First-principles data

Task: estimate the PBE+D3(BJ) result for ordered Sn$_{0.75}$Ge$_{0.25}$S$_{1.75}$Se$_{0.25}$ (P3m1).
Answer: ΔH$_{mix}$ relative to Sn$_4$S$_7$Se (P3m1) and Ge$_4$S$_7$Se (P3m1) 22.61 meV/atom

Task: estimate the HSE result for Sn2Ge2S7Se (P3m1) (remark: doubtful: it includes the strain energy of another functional's geometry).
Answer: ΔH$_{mix}$ relative to Sn$_4$S$_7$Se (P3m1) and Ge$_4$S$_7$Se (P3m1) 35.82 meV/atom